a W vacancy near the interface of amorphous HfO2 on monolayer WSe2 (depth 3.2 Å in the WSe2 monolayer from interface 1, 6 Se neighbours) was studied in HISS (remark: one site in one model; the carrier is trapped on other atoms nearby; the defect moves or rebonds away from this site; the same calculation in HSE06 missed its lab check), where its effective U for charge state +1 equals 0.56 eV, its effective U for charge state 0 equals -0.24 eV and its effective U for charge state -1 equals 0.23 eV.
aqueous scission of the Si-Si bond in Si(OH)2-Si by HF2⁻ together with NH4⁺ on the edge of a 10-atom silicon cage terminated with H, a cluster model of Si (100) (microsolvated by 3 additional H2O, c(preassociated etchant) = 1 mol/L, associative path) was studied in ωB97M-V/SMD//B3LYP-D4 (remark: this method missed its lab check; the change with temperature is unreliable), where its Gibbs free energy of activation ΔG‡ at 80 °C for the greatest climb from the reactants or any previously reached minimum equals 60.2 kJ mol⁻¹ and its log₁₀(k_TST/s⁻¹) per bond (80 °C, [preassociated etchant] = 1 M) equals 4.0.
In replacing Hf near the interface of an amorphous HfO2 layer on amorphous In2O3 (0.4 Å from interface 1 in a-HfO2, coordinated by 6 O) was studied in TASK (remark: one site in one model; a metastable level in HSE06; involves a charge at which the stack's own anions bond to each other; the same calculation in HSE06 missed its lab check), where its +1/0 trap level above the valence band edge of amorphous In2O3 equals 0.70 eV.
Within rev-vdW-DF2, the reaction Mo((CH3)3CN)2(CH3NCH2)(N(CH3)2)* → Mo((CH3)3CN)2(N(CH3)2)* + CH3NCH2* on Si-terminated Mo5Si3(110) (remark: this method puts whole depositions too far uphill) is found to have a reaction energy with each species adsorbed separately of -1.60 eV.
Within HSE06 ΔSCF on r²SCAN+rVV10 geometries, a C atom (bonded to 3 F and C; one of 2 alike) of intact adsorbed hexafluoroacetylacetone (enol) on clean GaN(10-10) slab (at a coverage of 1.01/nm²) (remark: its lab check passed, but had no case like this; at best metastable, as a reacted form is lower; less sure, as electrons probably drifted into a level that the hole pulls down) is found to have an E_B(C 1s) (adsorbate-free surface E_vac = 0, calibrated to one experimental line) of 297.20 eV.
Within RPBE on r²SCAN geometries, an Al atom occupying a Si lattice site (Al_Si) in Ni3Si (space group No. 221) (remark: not checked against measurements) is found to have a dissolution energy of Al with elemental bulk Al and Si as reference states of 0.00 eV.
Within PBEsol ΔSCF on r²SCAN+rVV10 geometries, a Cl atom (bonded to Ti of the surface) of the adsorbed product of the step SiCl3* → SiCl2* + Cl* (earlier: Si2Cl6 dissociates at its bond to SiCl3; SiCl3 = trichlorosilyl) on clean TiN(100) slab (at a coverage of 0.86/nm²) (remark: not checked against measurements; the program warned about the relaxation's electronic state; the product may have lower forms) is found to have a BE(Cl 2p3/2) + Φ(adsorbate-free surface) − BE(Cl 2p3/2, Cl bonded to Si in Si2Cl6 gas) of -5.66 eV.
the gas-phase protolysis ScCp3 + N2H4 → Sc(NH2NH)Cp2 + CpH was studied in r²SCAN-D4//ωB97X-D3(BJ) (remark: the same calculation in ωB97M-V missed its lab check on activation energies), where its enthalpy change at 298 K from the separated reactants to the singlet activated complex of step 1 of 2 equals -13.4 kJ mol⁻¹.
Within detailed balance with unit sticking on RPBE//rev-vdW-DF2, Al(CH3)Cl2 on the Al/Cu-terminated η2-CuAl(001) surface, with a the longest and b the shortest cell axis (remark: the same calculation in rev-vdW-DF2 missed its lab check on binding energies) is found to have a log10 of the desorption rate constant in s⁻¹ at 200 °C of 4.7, a log10 of the desorption rate constant in s⁻¹ at 300 °C of 6.9 and a log10 of the desorption rate constant in s⁻¹ at 400 °C of 8.3.
Within B3LYP-D4/C-PCM, the Si-Si bond oxidation intermediate of Si(SiH3)(OH)2-SiH3 (cluster model of Si) with HO2⁻ in aqueous solution (no further explicit waters, etchant at 1 mol/L, multistep oxidation; at this point: adduct) is found to have a Si-Si bond distance (bond to the leaving group) of 2.385 angstrom.
monolayer PtS2 on a polar monolayer of α-In2Se3-type Al2Te3 (2×2 on √3×√3 cells, rotated by 30°, the polar layer strained to fit, as the polar layer's dipole switches from away from PtS2 to toward it) was studied in optB86b-vdW (remark: not checked against measurements; rough, as the gap is nearly or fully closed; sensitive to the choice of valence shells), where its ΔE equals 0.34 meV Å⁻².
Pca2₁ ZrO2 with 6.25% Sn on the cation sites ((001) thin film under +2% biaxial strain, one quasirandom Zr30Sn2O64 supercell) was studied in DFT (LDA) (remark: not checked against measurements), where its cell length a equals 5.321 angstrom, its lattice constant b equals 5.114 angstrom and its c-axis lattice constant equals 4.973 angstrom.
Within r²SCAN on r²SCAN+rVV10 geometries, a surface O atom (bonded to H and Zr, and to Zr of the adsorbate; 0.2 Å above the adsorbate-free surface's top heavy atom) beside intact adsorbed Zr(NMe2)4 on hydroxylated (-111) surface of monoclinic ZrO2 with 4.5 bridging OH groups per nm² (at a coverage of 0.75/nm²) (remark: a bond of the surface opens) is found to have a ground-state Bader charge of O of -1.33 e and a Bader charge on O in the core-hole state, including the charge of the hole of -0.85 e.
Interstitial He in MoN (space group Pnma) (most stable site, He next to 4 N and 3 Mo) was studied in DFT-r2SCAN, where its shortest He-N interatomic distance equals 1.92 angstrom, its shortest He-Mo interatomic distance equals 1.98 angstrom and its separation of the helium atom from the closest ideal He-neighboring nitrogen lattice site equals 1.79 angstrom.
the elementary step RuO4* → RuO3* + O* on CO-covered Ru(10-15) with 8.9 preadsorbed CO per nm² (in-plane cell area 1.35 nm²) was studied in RPBE//rev-vdW-DF2 (remark: the barrier may be too high, as the path starts above the reactants' lowest state; the layer rearranges into a higher form than its reference, and a lower one may exist; the search may have missed a lower arrangement of the layer; the saddle is mainly another motion than the bond's breaking), where its transition-state energy relative to the gas-phase reactant equals -0.22 eV and its ΔE_TS relative to the clean surface (gas-phase reference for both) equals 4.35 eV.
An In atom (bonded to 6 O; 3.04 Å from the defect) at interstitial H (charge -1; as a hydroxyl; nearest metals Zn at 2.4 Å, In at 2.5 Å, Zn at 2.8 Å, Zn at 2.8 Å and Zn at 2.9 Å) in amorphous In-Zn oxide (In:Zn = 2:1) was studied in DFT-r2SCAN (remark: such values missed their lab check, which had only other elements; a learned potential made the glass; it may ionize in a larger cell; metals trap two of the electrons, and in HSE06 such forms are almost never as stable as charge +1; includes a lasting rearrangement of the glass), where its QCC C_Q for In-115 equals -219 MHz and its electric-field-gradient (EFG) asymmetry η equals 0.70.
the gas-phase reaction Hf(CH3)2Cp2 + cyclo[OSiH2OSiH2OSiH2OSiH2] → Hf(OSiH2OSiH2OSiH2OSiH2(cyclo[CHCHCHCHCH]))(CH3)2Cp (second reactant: a molecular model of a siloxane ring of four Si; surface modeled: silica) was studied in ωB97X-D3(BJ), where its entropy of reaction at 298 K and 1 bar equals -162.7 J/(mol K) and its zero-point vibrational energy contribution to the heat of reaction equals -4.6 kJ mol⁻¹.
Within G0W0@ωB97X-D3(BJ)//ωB97X-D3(BJ), gaseous NiOI (name: iodooxonickel) (remark: not checked against measurements) is found to have an ionization energy of occupied level 7, counted from the highest, degenerate levels grouped of 12.5 eV, an ionization energy of occupied level 8, counted from the highest, degenerate levels grouped of 12.7 eV, an ionization energy of occupied level 9, counted from the highest, degenerate levels grouped of 12.9 eV, an ionization energy of occupied level 10, counted from the highest, degenerate levels grouped of 13.0 eV, an ionization energy of occupied level 11, counted from the highest, degenerate levels grouped of 13.3 eV and an ionization energy of occupied level 12, counted from the highest, degenerate levels grouped of 13.5 eV.
Within LAK on r²SCAN geometries, an O atom (bonded to 4 Ga at 1.88 to 2.08 Å) in a-InGaO (In:Ga = 1:2) (melt-quench model no. 3, without defects) (remark: such values missed their lab check; a learned potential made the glass) is found to have an oxygen-17 quadrupolar coupling C_Q of -2.83 MHz.
Within PBEsol on HSE06 geometries, a C–Zn defect pair (C_Al–Zn_Al) in alpha-Al2O3 (charge +3, spin 3/2, about C3 symmetry, nucleus: Zn with 3 O at 1.88 Å, part of the defect, 5.19 Å from the atom with the most spin) (remark: a state with opposed spins is lower; the ground state is unsure; the isotropic part lacks core polarization) is found to have an isotropic part of the zinc-67 hyperfine coupling of 0.15 MHz and an axial hyperfine parameter b(⁶⁷Zn) (where A∥ = a + 2b) of 0.02 MHz.
the polar dissociation of an isolated WCl5(SH) molecule to WCl5⁺ and SH⁻ by electron impact was studied in CCSD(T)//ωB97X-D3(BJ) (remark: not checked against measurements; some of this molecule's thresholds have a large triples correction), where its 0 K thermochemical threshold energy equals 7.79 eV.
Within r²SCAN+rVV10, the reaction O-WF5* + H2S → O-WF4(SH)* + HF (co-reactant's ligand exchange; following O-H* + WF6 → O-WF5* + HF; the grafted W is bonded to one O of the surface) on OH-terminated α-cristobalite SiO2(101) with 4.9 OH nm⁻² as single silanols (in-plane supercell area of 1.63 nm²) (remark: charges from the smooth valence density) is found to have a transition-state Bader charge of the reacting oxygen atom of -1.45 e, a transition-state Bader charge of the reacting tungsten atom of 3.19 e, a transition-state Bader charge of the reacting fluorine atom of -0.74 e and a transition-state Bader charge of the reacting sulfur atom of -0.33 e.
A Ga atom (neighbours O at 1.82, 1.85 and 1.86 Å; H at 1.56 Å; nearest metal Ga at 3.01 Å; 1.56 Å from the defect) at an O vacancy holding two H (charge +2; as one H on metal and a hydroxyl; the missing O was bonded to 2 In and 2 Ga; nearest metals Ga at 1.8 Å, In at 2.4 Å, Ga at 2.4 Å, In at 2.4 Å and Ga at 3.4 Å) in a-InGaO (In:Ga = 3:1) was studied in HSE06 on r²SCAN geometries (remark: such values missed their lab check; a learned potential made the glass), where its ⁷¹Ga C_Q equals 17.1 MHz and its electric-field-gradient (EFG) asymmetry η equals 0.83.
Within r²SCAN+rVV10, (001)-oriented polar orthorhombic ZrO2 (space group Pca2_1) between short-circuited (110)-oriented tungsten electrodes (8 cation planes thick, bcc W strained to fit the film, abrupt single-domain model, polarization counted from cubic fluorite, with 1/2 O removed for each outermost cation at its top interface, polarized away from the top interface, at the interface that the polarization points toward) (remark: not checked against measurements) is found to have a vertical distance between the outermost film cations and the electrode's surface plane of 2.55 angstrom, a buckling Δz of the first electrode plane of 0.34 angstrom, a net charge of the nearer electrode half by Bader partitioning, normalised to interface area of -0.05 e/nm², a mean Bader charge on the outermost oxygen atoms of the film of -1.26 e and a furthest extent of the film's oxygen beyond its last cation layer towards the electrode of 0.91 angstrom.